With PET-OMat-S (machine-learned potential), we obtain for Pb2SnSTe2 (#156) an average volume per atom of 31.8 Å3/atom.